Simulation summary

a-In–Ga–Zn–O with cation ratio In:Ga:Zn = 1:2:1, O atom (bonded to 2 Ga and 1 Zn; 2.76 Å from the defect) at an O vacancy with one H 2.4 Å away (charge -1; as H on metal; the missing O was bonded to 3 Ga; the metals nearest to the vacant site are Ga at 1.4 Å, Zn at 2.0 Å, Ga at 2.3 Å, Zn at 3.0 Å and Ga at 3.2 Å)
functional: LAK on r2SCAN geometries
remark: such values missed their lab check; a learned potential made the glass; metals trap two of the electrons, and in HSE06 such forms are almost never as stable as charge +1
¹⁷O C_Q: 4.87 MHz

a-In–Ga–Zn–O with cation ratio In:Ga:Zn = 3:1:2, O atom (bonded to 2 In and 2 Zn; 3.28 Å from the defect) at an O vacancy holding one H (charge -1; as H on metal; the missing O was bonded to 1 In and 2 Zn; nearest metals Zn at 1.8 Å, In at 1.9 Å, Zn at 1.9 Å, In at 3.1 Å and Ga at 3.5 Å)
functional: LAK on r2SCAN geometries
remark: such values missed their lab check; a learned potential made the glass; it may ionize in a larger cell; metals trap two of the electrons, and in HSE06 such forms are almost never as stable as charge +1
¹⁷O C_Q: -2.21 MHz

a-Ga-Zn-O (cation ratio Ga:Zn = 1:1), O atom (bonded to 2 Ga and 1 Zn; 2.90 Å from the defect) at interstitial H (charge -1; as H on metal; nearest metals Ga at 1.6 Å, Ga at 2.5 Å, Zn at 2.7 Å, Ga at 2.8 Å and Zn at 3.0 Å)
functional: LAK on r2SCAN geometries
remark: such values missed their lab check; a learned potential made the glass; usually not the lowest form at this charge; includes a lasting rearrangement of the glass
¹⁷O C_Q: 4.76 MHz

amorphous In-Ga-Zn oxide (In:Ga:Zn = 1:3:6), O atom (bonded to 1 Ga and 3 Zn; 3.89 Å from the defect) at interstitial H (charge -1; as a hydroxyl; nearest metals Zn at 2.4 Å, In at 2.6 Å, Ga at 2.6 Å, Ga at 2.6 Å and Zn at 2.7 Å)
functional: LAK on r2SCAN geometries
remark: such values missed their lab check; a learned potential made the glass; metals trap two of the electrons, and in HSE06 such forms are almost never as stable as charge +1
¹⁷O C_Q: -2.29 MHz

a-In–Ga–Zn–O with cation ratio In:Ga:Zn = 2:1:2, O atom (bonded to 2 Ga and 1 Zn; 2.60 Å from the defect) at interstitial H (charge -1; as H on metal; nearest metals Ga at 1.7 Å, In at 1.8 Å, Zn at 3.0 Å, In at 3.0 Å and Zn at 3.1 Å)
functional: HSE06 on r2SCAN geometries
remark: such values missed their lab check; a learned potential made the glass; usually not the lowest form at this charge; includes a lasting rearrangement of the glass
¹⁷O C_Q: 4.52 MHz

a-In–Ga–Zn–O with cation ratio In:Ga:Zn = 1:4:1, O atom (bonded to 1 In and 2 Ga; 2.99 Å from the defect) at interstitial H (charge +1; as a hydroxyl; nearest metals Ga at 2.4 Å, Ga at 2.4 Å, Ga at 2.8 Å, Zn at 3.0 Å and Ga at 3.1 Å)
functional: r2SCAN
remark: such values missed their lab check; a learned potential made the glass
¹⁷O C_Q: 5.79 MHz
electric field gradient asymmetry parameter: 0.16

a-Ga-Zn-O (cation ratio Ga:Zn = 5:1), O atom (bonded to 2 Ga and 1 Zn; 2.85 Å from the defect) at an O vacancy holding one H (charge +1; as H on metal; the missing O was bonded to 3 Ga; nearest metals Ga at 1.9 Å, Ga at 2.0 Å, Ga at 2.1 Å, Ga at 3.0 Å and Ga at 3.5 Å)
functional: r2SCAN
remark: such values missed their lab check; a learned potential made the glass
¹⁷O C_Q: 5.40 MHz
electric field gradient asymmetry parameter: 0.40

a-Ga-Zn-O (cation ratio Ga:Zn = 1:5), O atom (of a hydroxyl; neighbours Zn at 1.99 Å (which has 4 O), Zn at 1.99 Å (4 O), Zn at 2.03 Å (4 O); H at 0.966 Å; 0.97 Å from the defect) at an O vacancy holding two H (charge +2; as one H on metal and a hydroxyl; the missing O was bonded to 2 Ga and 1 Zn; nearest metals Ga at 1.7 Å, Zn at 2.0 Å, Ga at 2.9 Å, Zn at 3.0 Å and Ga at 3.3 Å)
functional: r2SCAN
remark: such values missed their lab check; a learned potential made the glass
¹⁷O C_Q: -6.35 MHz
electric field gradient asymmetry parameter: 0.07

a-In–Ga–Zn–O with cation ratio In:Ga:Zn = 4:1:1, O atom (bonded to 2 In, 1 Ga and 1 Zn; 3.49 Å from the defect) at an O vacancy holding one H (charge -1; as H on metal; the missing O was bonded to 2 In, 1 Ga and 1 Zn; nearest metals In at 1.7 Å, Ga at 1.8 Å, Zn at 2.3 Å, In at 2.5 Å and Zn at 3.8 Å)
functional: LAK on r2SCAN geometries
remark: such values missed their lab check; a learned potential made the glass; metals trap two of the electrons, and in HSE06 such forms are almost never as stable as charge +1
¹⁷O C_Q: 2.07 MHz

amorphous InGaZnO4 with a low mass density of 5.53 g cm⁻³, O atom (bonded to 1 In, 1 Ga and 1 Zn; 2.79 Å from the defect) at an O vacancy with one H 2.5 Å away (charge -1; as H on metal; the missing O was bonded to 4 In; the metals nearest to the vacant site are In at 1.9 Å, In at 2.0 Å, In at 2.5 Å, In at 2.7 Å and Ga at 3.6 Å)
functional: LAK on r2SCAN geometries
remark: such values missed their lab check; a learned potential made the glass; metals trap two of the electrons, and in HSE06 such forms are almost never as stable as charge +1; includes a lasting rearrangement of the glass
¹⁷O C_Q: 4.57 MHz

a-In-Zn-O (cation ratio In:Zn = 1:2), O atom (bonded to 2 In and 2 Zn; 3.18 Å from the defect) at an O vacancy (charge +2; the missing O was bonded to 2 In and 2 Zn; nearest metals Zn at 2.1 Å, Zn at 2.3 Å, In at 2.4 Å, In at 2.4 Å and Zn at 2.8 Å)
functional: LAK on r2SCAN geometries
remark: such values missed their lab check; a learned potential made the glass; includes a lasting rearrangement of the glass
¹⁷O C_Q: -2.44 MHz

a-In-Ga-O (cation ratio In:Ga = 1:5), O atom (bonded to 1 In and 2 Ga at 1.80 to 2.18 Å), defect-free, melt-quenched sample 3
functional: r2SCAN
remark: such values missed their lab check; a learned potential made the glass
¹⁷O C_Q: 4.44 MHz
electric field gradient asymmetry parameter: 0.66